{"compound": "cubic BAs", "space_group": "F-43m", "system": "F on As's site", "method": "hybrid DFT (HSE06)", "shortest F–B separation, defect charge +1 [angstrom]": 1.41, "F off-site displacement, q = +1 [angstrom]": 0.66, "shortest F–B separation, defect charge 0 [angstrom]": 1.40, "F off-site displacement, q = 0 [angstrom]": 0.71, "shortest F–B separation, defect charge -1 [angstrom]": 1.39, "F off-site displacement, q = -1 [angstrom]": 0.73}
{"compound": "amorphous In-Ga-Zn oxide (In:Ga:Zn = 3:1:1)", "system": "O atom (bonded to 2 In and 1 Ga; to 3 In and 1 Ga without the defect; 2.89 Å from the defect) at an O vacancy holding one H (charge -1; as H on metal; the missing O was bonded to 2 In and 1 Ga; nearest metals Ga at 1.9 Å, In at 2.2 Å, In at 2.5 Å, In at 3.5 Å and In at 3.7 Å)", "method": "LAK on r2SCAN geometries", "remark": "such values missed their lab check; a learned potential made the glass; it may ionize in a larger cell; metals trap two of the electrons, and in HSE06 such forms are almost never as stable as charge +1", "¹⁷O NMR quadrupolar coupling parameter C_Q [MHz]": 4.02}
{"compound": "the gas-phase dissociation SiMe2I⁺ → SiMeI⁺ + CH3", "method": "ωB97M-V//ωB97X-D3(BJ)", "remark": "not checked against measurements", "dissociation energy (T = 0 K) [eV]": 4.10}
{"compound": "capture of a free electron by vapor-phase HfCl₃(NSi₂H₆) with dissociation to HfCl₃⁻ + NSi₂H₆", "method": "B2GP-PLYP-D3(BJ)//ωB97X-D3(BJ)", "remark": "not checked against measurements", "thermochemical threshold at 0 K [eV]": 3.91}
{"compound": "OH-terminated m-HfO₂(1̄11) (terminal OH: 2.3 nm⁻², bridging OH: 2.3 nm⁻²)", "system": "N atom (in C10H24MoN3; bonded to C and Mo) of the adsorbed product of the step O-H* + Mo(NtBu)2(NMe2)2 → O-Mo(NtBu)2(NMe2)* + HNMe2, coverage = 0.76/nm2", "method": "HSE06 ΔSCF on r2SCAN+rVV10 geometries", "remark": "its lab check passed, but had no case like this; the product may have lower forms", "N 1s core-level binding energy (CLBE, from the surface's pre-adsorption vacuum level, aligned to one measured peak) [eV]": 402.82}
{"compound": "a-InZnO (In:Zn = 1:1)", "system": "O atom (bonded to 4 Zn; 3.07 Å from the defect) at an O vacancy holding one H (charge +1; as H on metal; the missing O was bonded to 3 In and 1 Zn; nearest metals Zn at 2.0 Å, In at 2.2 Å, In at 2.2 Å, In at 2.7 Å and Zn at 3.3 Å)", "method": "HSE06 on r2SCAN geometries", "remark": "such values missed their lab check; a learned potential made the glass", "¹⁷O NMR quadrupolar coupling parameter C_Q [MHz]": 2.82}
{"compound": "clean TiSi₂(001) with the C54 structure", "system": "reaction MoO2Cl2 → MoOCl2* + O* at a full inhibitor layer of ethanol (bound by EtOH → C2H5O* + H*; 5.1 per nm²), 1.57 nm² slab cell, gas phase at 10 Pa", "method": "transition-state theory on r2SCAN+rVV10", "remark": "not checked against measurements; from a constrained structure, not a true saddle; the inhibitors move aside, over an unknown barrier; the slab has a lower form; the top may be a constrained point on the way into the layer; with estimated vibrations", "log10 of the forward prefactor in s⁻¹ at 400 °C, with the adsorbed state as the initial state": 12.1, "log10[k(400 °C)/s⁻¹] for the adsorbed precursor state reacting": 9.8}
{"compound": "h-BN", "space_group": "P63/mmc", "system": "interstitial Ti", "method": "hybrid DFT (HSE06)", "shortest Ti–N separation, defect charge +2 [angstrom]": 2.27, "shortest Ti–N separation, defect charge +1 [angstrom]": 2.30, "shortest Ti–B separation, defect charge 0 [angstrom]": 2.25, "shortest Ti–B separation, defect charge -1 [angstrom]": 2.25}
{"compound": "SrTiO₃ (perovskite, 8 f.u. cell, 4 Ba in place of Sr)", "system": "one quasi-random cell, (001) film at +3% biaxial strain, space group Ama2", "method": "DD-PBE0 on r2SCAN+rVV10 geometries", "remark": "not checked against measurements; for one orientation of the dopants", "calculated E_gap [eV]": 3.96}
{"compound": "gas-phase reaction WOBr2 → WBr2 + O", "method": "ωB97M(2)//PBE0-D3(BJ)", "remark": "not checked against measurements; a ground state's spin is unsure", "ΔH_rxn at 298 K [kJ/mol]": 755.3}
{"compound": "Ge–O bond scission in aqueous Ge(OH)₃-OGe(OH)₃, a molecular model of GeO₂, by H2O with the aid of NH₃", "system": "extra explicit waters: 3, etchant: 1 M, mechanism: associative", "method": "LC-ωPBE-D3(BJ)/SMD//B3LYP-D4", "remark": "this method missed its lab check", "Δ‡G at 25 °C (greatest increase from the reactants or any preceding local minimum) [kJ/mol]": 36.0, "log10 of the Eyring rate constant per bond (s⁻¹) at 25 °C and 1 M etchant": 6.5}
{"compound": "4H-SiC", "system": "pair made of a C vacancy defect and a Cl substitutional on C (VC–ClC), h-site C next to h-site C, N↑ − N↓ equivalent to 1 μB with defect charge 0 and 0 μB with defect charge -1", "method": "DFT (r2SCAN)", "remark": "such barriers missed their lab check, and real ones can be far lower", "classical barrier to electron trapping by the defect in charge state 0, from configuration-coordinate curves [eV]": 0.03, "Marcus barrier height for electron trapping at the defect with charge 0 [eV]": 0.04, "Marcus-theory energy barrier to hole capture, initial charge -1 [eV]": 2.19}
{"compound": "AlN(0001), with NH2 on three in four of the top Al atoms and NH3 on the rest", "system": "dicarbonyl(methylcyclopentadienyl)(nitrosyl)molybdenum adsorbed, 1.00 nm² cell", "method": "HSE06-D3(BJ)//r2SCAN+rVV10", "remark": "not checked against measurements; the polar slab has an unscreened field", "molecular ΔE_ads (negative for binding) [eV]": -0.74}
{"compound": "amorphous phase of In-Ga-Zn-O with 3:1:2 cation stoichiometry", "system": "In atom (bonded to 5 O; 3.86 Å from the defect) at interstitial H (charge +1; as a hydroxyl; nearest metals In at 2.6 Å, In at 2.7 Å, Ga at 2.9 Å, In at 3.0 Å and Ga at 3.1 Å)", "method": "LAK on r2SCAN geometries", "remark": "such values missed their lab check, which had only other elements; a learned potential made the glass", "¹¹⁵In quadrupolar coupling constant C_Q [MHz]": -138}
{"compound": "HCN_ads → CH_ads + N_ads on aluminum-terminated RuAl(100)", "method": "rev-vdW-DF2", "remark": "this method missed its lab check", "Ea from the adsorbed reactant [eV]": 1.62, "ETS relative to the gas-phase reactant [eV]": 0.08}
{"compound": "freestanding (001)-oriented Hf₀.₅Zr₀.₅O₂ thin film 6 cation layers thick, cut from the ferroelectric orthorhombic Pca2_1 phase", "system": "P along c, Hf and Zr ordered on alternate planes, 1×2 in-plane supercell, transfer of 1 O²⁻ per 53 Å² from the negative side to the positive side", "method": "r2SCAN on r2SCAN+rVV10 geometries", "remark": "not checked against measurements; it may have no barrier to the lower form; only metastable", "surface energy (mean of both faces) [J m-2]": 1.94, "relative energy with the bulk monoclinic (P21/c) phase set to zero [meV per cation]": 589.0, "vacuum level step across the film (positive-polarization side minus negative-polarization side) [eV]": -0.64}